crystal & space group & system & functional & remark & result \\
\hline
Ca$_6$Pd$_5$ & C2/m, No. 12 & Cu$_{Pd}$ (site 1 of 3), 1 of 15 replaced & r²SCAN & - & energy of substitution 1.39 eV \\
Pt$_2$NiAl$_3$ & R3m, No. 160 & neutral Al$_{i}$, 24-atom supercell & r²SCAN+SOC & - & mean density of states in a window of roughly ±0.4 eV centred on E$_F$ 0.396 states/eV per atom \\
MgLaPd$_2$Zn & I$\bar{4}$m2, No. 119 & - & GGA-PBEsol & - & mean density of states in a window of roughly ±0.2 eV centred on E$_F$ 0.487 states/eV per atom \\
Ti$_2$VAu & P4$_2$/mmc, No. 131 & Zr$_{Ti}$, 1 of 16 replaced & HSE06 & doubtful: it includes the strain energy of another functional's geometry & energy of substitution 0.47 eV \\
Cr$_2$C (dichromium carbide) & R$\bar{3}$m, No. 166 & (11$\bar{2}$0) surface plane, thickness t = 5.5 Å & GGA-PBEsol & - & computed VBM–CBM gap 0.00 eV \\
CrRh$_3$ & Pm$\bar{3}$m, No. 221 & Fe$_{Rh}$, 1 of 24 replaced & r²SCAN & doubtful & mean density of states in a window of roughly ±0.4 eV centred on E$_F$ 0.980 states/eV per atom; spin polarisation near the Fermi level 26.09 % \\
CsRbInBiI$_6$ & F$\bar{4}$3m, No. 216 & - & PET-OMat-S (machine-learned potential) & - & formation energy -1.01 eV atom⁻¹ \\
ordered Sb$_2$Se$_{0.5}$S$_{0.5}$Te$_2$ & Pm, No. 6 & - & rev-vdW-DF2 & - & average volume per atom 30.8 Å³ per atom \\
Cd$_5$Zn$_2$S$_6$Se & R3m, No. 160 & neutral V$_{S}$ (site 3 of 6), supercell size: 42 atoms, reference: pure elements & r²SCAN+D3(BJ) & - & formation enthalpy 2.98 eV \\
Y$_2$PdAg & P4/mmm, No. 123 & neutral C$_{i}$, 32-atom supercell & HISS & - & mean density of states in a window of roughly ±0.4 eV centred on E$_F$ 0.530 states/eV per atom \\
KSnBr$_3$ (potassium tin tribromide) & Cmcm, No. 63 & (100) surface plane, thickness t = 4.3 Å & HSE06 & doubtful: it includes the strain energy of another functional's geometry & surface formation energy 0.08 J/m2 \\
Y$_2$Ir$_3$PtSi$_4$ & P$\bar{4}$m2, No. 115 & - & v2-sregTM & - & mean density of states in a window of roughly ±0.4 eV centred on E$_F$ 0.455 states/eV per atom \\